amorphous GaZnO_x (Ga/Zn = 1/5), 12 non-hydroxyl O atoms (those within 4 Å of the defect) at interstitial H (charge -1; as a hydroxyl; nearest metals Zn at 2.4 Å, Zn at 2.6 Å, Zn at 2.7 Å, Zn at 2.7 Å and Zn at 2.7 Å) by r²SCAN (remark: not checked against measurements; a learned potential made the glass; metals trap two of the electrons, and in HSE06 such forms are almost never as stable as charge +1; includes a lasting rearrangement of the glass; without the cell's charged background, about 0.2 eV higher per unit of positive charge) -> mean initial-state O 1s binding-energy shift (relative to the same atoms without the defect) -0.13 eV
amorphous GaZnO_x (Ga/Zn = 5/1), 12 O atoms (those within 4 Å of the defect) at an O vacancy (charge 0; the missing O was bonded to 3 Ga; nearest metals Ga at 1.6 Å, Ga at 1.6 Å, Ga at 2.9 Å, Zn at 3.7 Å and Ga at 3.7 Å) by r²SCAN (remark: not checked against measurements; a learned potential made the glass) -> mean initial-state O 1s binding-energy shift (relative to the same atoms without the defect) -0.13 eV
amorphous In-Zn oxide (In:Zn = 1:1), 9 non-hydroxyl O atoms (those within 4 Å of the defect) at interstitial H (charge -1; as a hydroxyl; nearest metals Zn at 2.4 Å, Zn at 2.5 Å, Zn at 2.8 Å, Zn at 2.8 Å and Zn at 2.8 Å) by r²SCAN (remark: not checked against measurements; a learned potential made the glass; it may ionize in a larger cell; metals trap two of the electrons, and in HSE06 such forms are almost never as stable as charge +1; without the cell's charged background, about 0.2 eV higher per unit of positive charge) -> mean initial-state O 1s binding-energy shift (relative to the same atoms without the defect) -0.06 eV
amorphous phase of In-Ga-Zn-O with 3:1:1 cation stoichiometry, 13 O atoms (those within 4 Å of the defect) at an O vacancy (charge 0; the missing O was bonded to 2 In and 2 Zn; nearest metals Zn at 1.4 Å, Zn at 1.5 Å, In at 2.4 Å, In at 2.6 Å and Zn at 3.6 Å) by r²SCAN (remark: not checked against measurements; a learned potential made the glass) -> mean initial-state O 1s binding-energy shift (relative to the same atoms without the defect) 0.04 eV
amorphous In-Ga-Zn oxide (In:Ga:Zn = 1:3:2), 10 non-hydroxyl O atoms (those within 4 Å of the defect) at interstitial H (charge +1; as a hydroxyl; nearest metals Ga at 2.4 Å, In at 2.5 Å, In at 2.5 Å, Zn at 2.7 Å and Ga at 2.9 Å) by r²SCAN (remark: not checked against measurements; a learned potential made the glass; without the cell's charged background, about 0.2 eV higher per unit of positive charge) -> mean initial-state O 1s binding-energy shift (relative to the same atoms without the defect) 0.13 eV
amorphous GaZnO_x (Ga/Zn = 1/2), 11 O atoms (those within 4 Å of the defect) at an O vacancy holding one H (charge +1; as H on metal; the missing O was bonded to 1 Ga and 3 Zn; nearest metals Ga at 1.7 Å, Zn at 2.2 Å, Zn at 2.3 Å, Zn at 2.6 Å and Zn at 3.4 Å) by r²SCAN (remark: not checked against measurements; a learned potential made the glass; without the cell's charged background, about 0.2 eV higher per unit of positive charge) -> mean initial-state O 1s binding-energy shift (relative to the same atoms without the defect) 0.22 eV
amorphous In$_3$GaZn$_2$O$_8$ capped with amorphous Al$_2$O$_3$, model's 2 O atoms bonded to two Al, one In and one Zn in the amorphous Al2O3 in a stack by PBEsol on HSE06 geometries (remark: atoms' shifts narrowly missed their lab check; one small model of the interface) -> mean initial-state O 1s binding-energy shift (relative to the mean line inside the amorphous Al2O3) 0.77 eV, lowest initial-state O 1s binding-energy shift (relative to the mean line inside the amorphous Al2O3) 0.68 eV, highest initial-state O 1s binding-energy shift (relative to the mean line inside the amorphous Al2O3) 0.87 eV
amorphous phase of In-Ga-Zn-O with 1:4:1 cation stoichiometry, 11 O atoms (those within 4 Å of the defect) at an O vacancy (charge 0; the missing O was bonded to 3 Ga and 1 Zn; nearest metals Ga at 1.4 Å, Ga at 1.8 Å, Ga at 2.4 Å, Zn at 2.5 Å and Ga at 3.7 Å) by r²SCAN (remark: not checked against measurements; a learned potential made the glass) -> mean initial-state O 1s binding-energy shift (relative to the same atoms without the defect) -0.03 eV
amorphous GaZnO_x (Ga/Zn = 1/1), 9 non-hydroxyl O atoms (those within 4 Å of the defect) at interstitial H (charge -1; as a hydroxyl; nearest metals Zn at 2.4 Å, Zn at 2.4 Å, Zn at 2.6 Å, Zn at 2.7 Å and Zn at 3.2 Å) by r²SCAN (remark: not checked against measurements; a learned potential made the glass; metals trap two of the electrons; includes a lasting rearrangement of the glass; without the cell's charged background, about 0.2 eV higher per unit of positive charge) -> mean initial-state O 1s binding-energy shift (relative to the same atoms without the defect) 0.12 eV
amorphous phase of In-Ga-Zn-O with 1:2:1 cation stoichiometry, 12 O atoms (those within 4 Å of the defect) at an O vacancy (charge 0; the missing O was bonded to 2 Ga and 1 Zn; nearest metals Zn at 1.6 Å, Ga at 1.7 Å, Ga at 2.3 Å, Ga at 2.8 Å and Zn at 3.7 Å) by r²SCAN (remark: not checked against measurements; a learned potential made the glass) -> mean initial-state O 1s binding-energy shift (relative to the same atoms without the defect) -0.03 eV
amorphous phase of In-Ga-Zn-O with 2:3:1 cation stoichiometry, 13 non-hydroxyl O atoms (those within 4 Å of the defect) at interstitial H (charge +1; as a hydroxyl; nearest metals Ga at 2.5 Å, Zn at 2.6 Å, Zn at 2.8 Å, In at 2.9 Å and In at 2.9 Å) by r²SCAN (remark: not checked against measurements; a learned potential made the glass; without the cell's charged background, about 0.2 eV higher per unit of positive charge) -> mean initial-state O 1s binding-energy shift (relative to the same atoms without the defect) 0.10 eV
amorphous Ga$_2$O$_3$, 14 O atoms (those within 4 Å of the defect) at interstitial H (charge -1; as H on metal; nearest metals Ga at 1.6 Å, Ga at 2.5 Å, Ga at 3.0 Å, Ga at 3.2 Å and Ga at 3.3 Å) by r²SCAN (remark: not checked against measurements; a learned potential made the glass; usually not the lowest form at this charge; includes a lasting rearrangement of the glass; without the cell's charged background, about 0.2 eV higher per unit of positive charge) -> mean initial-state O 1s binding-energy shift (relative to the same atoms without the defect) -0.11 eV
amorphous phase of In-Ga-Zn-O with 5:1:6 cation stoichiometry, 14 O atoms (those within 4 Å of the defect) at an O vacancy holding one H (charge -1; as H on metal; the missing O was bonded to 2 In and 1 Ga; nearest metals Ga at 1.6 Å, In at 1.7 Å, In at 2.4 Å, Zn at 3.3 Å and Zn at 3.7 Å) by r²SCAN (remark: not checked against measurements; a learned potential made the glass; it may ionize in a larger cell; metals trap two of the electrons, and in HSE06 such forms are almost never as stable as charge +1; without the cell's charged background, about 0.2 eV higher per unit of positive charge) -> mean initial-state O 1s binding-energy shift (relative to the same atoms without the defect) -0.12 eV
amorphous phase of In-Ga-Zn-O with 4:2:3 cation stoichiometry, 18 O atoms (those within 4 Å of the defect) at an O vacancy with one H 2.7 Å away (charge -1; as H on metal; the missing O was bonded to 1 In, 1 Ga and 1 Zn; the metals nearest to the vacant site are Zn at 1.8 Å, In at 1.8 Å, In at 2.8 Å, In at 2.9 Å and Ga at 3.1 Å) by r²SCAN (remark: not checked against measurements; a learned potential made the glass; metals trap two of the electrons, and in HSE06 such forms are almost never as stable as charge +1; without the cell's charged background, about 0.2 eV higher per unit of positive charge) -> mean initial-state O 1s binding-energy shift (relative to the same atoms without the defect) -0.15 eV
amorphous In-Ga oxide (In:Ga = 1:2), 12 O atoms (those within 4 Å of the defect) at an O vacancy (charge 0; the missing O was bonded to 1 In and 2 Ga; nearest metals Ga at 1.6 Å, In at 1.7 Å, Ga at 1.9 Å, Ga at 3.0 Å and Ga at 3.4 Å) by r²SCAN (remark: not checked against measurements; a learned potential made the glass) -> mean initial-state O 1s binding-energy shift (relative to the same atoms without the defect) 0.14 eV
amorphous phase of In-Ga-Zn-O with 1:1:2 cation stoichiometry, 12 O atoms (those within 4 Å of the defect) at interstitial H (charge -1; as H on metal; nearest metals Zn at 1.6 Å, Ga at 1.8 Å, Zn at 2.9 Å, Ga at 3.0 Å and Ga at 3.3 Å) by r²SCAN (remark: not checked against measurements; a learned potential made the glass; usually not the lowest form at this charge; includes a lasting rearrangement of the glass; without the cell's charged background, about 0.2 eV higher per unit of positive charge) -> mean initial-state O 1s binding-energy shift (relative to the same atoms without the defect) -0.42 eV
amorphous In-Ga oxide (In:Ga = 1:5), 19 non-hydroxyl O atoms (those within 4 Å of the defect) at an O vacancy holding two H (charge +2; as one H on metal and a hydroxyl; the missing O was bonded to 3 Ga; nearest metals Ga at 1.9 Å, Ga at 2.2 Å, Ga at 2.3 Å, In at 3.5 Å and Ga at 3.7 Å) by r²SCAN (remark: not checked against measurements; a learned potential made the glass; without the cell's charged background, about 0.2 eV higher per unit of positive charge) -> mean initial-state O 1s binding-energy shift (relative to the same atoms without the defect) 0.17 eV
amorphous In-Zn oxide (In:Zn = 5:1), 13 O atoms (those within 4 Å of the defect) at an O vacancy (charge 0; the missing O was bonded to 3 In; nearest metals In at 1.7 Å, In at 1.8 Å, In at 2.1 Å, In at 3.5 Å and In at 3.8 Å) by r²SCAN (remark: not checked against measurements; a learned potential made the glass; it may ionize in a larger cell) -> mean initial-state O 1s binding-energy shift (relative to the same atoms without the defect) 0.02 eV
amorphous phase of In-Ga-Zn-O with 10:1:1 cation stoichiometry, 12 O atoms (those within 4 Å of the defect) at interstitial H (charge -1; as H on metal; nearest metals In at 1.9 Å, In at 2.2 Å, Ga at 2.9 Å, Zn at 2.9 Å and In at 3.1 Å) by r²SCAN (remark: not checked against measurements; a learned potential made the glass; usually not the lowest form at this charge; without the cell's charged background, about 0.2 eV higher per unit of positive charge) -> mean initial-state O 1s binding-energy shift (relative to the same atoms without the defect) 0.05 eV